Mo4Nb (010) (Fmmm) (film thickness 9.0 Å) was studied in N12 (remark: doubtful: it includes the strain energy of another functional's geometry), where its specific surface energy equals 2.97 J m-2.
SnCa6SiO2 (Fm-3m) was studied in HSE06, where its volumetric mass density equals 3.203 g/cm^3, its mean NN distance equals 2.584 Å, its lattice constant a equals 9.545 Å, its mean nearest-neighbour (NN) distance of silicon for a coordination number of 12 equals 3.375 Å and its mean nearest-neighbour (NN) distance of tin for a coordination number of 12 equals 3.375 Å.
Within PBEsol, Rb substituting for Sr in SrH4N2 (Fddd) (1 in 4) (remark: doubtful: it relaxed to a cell whose proportions differ from the given one's by over 8%) is found to have a net μ_spin per cell of 1 μ_B and a max. atomic spin moment ms of 0.056 μ_B.
A substitutional Cl impurity at the Te site (site 4 of 5) in Zn2Hg3Te5 (Cm) (1 in every 15 substituted) was studied in r²SCAN, where its lattice constant a equals 8.016 Å, its b-axis lattice constant equals 4.484 Å, its unit-cell edge length c equals 18.86 Å, its average bond length at the dopant site (4 nearest neighbors) equals 3.187 Å and its relative change in volume per atom equals 2.791 %.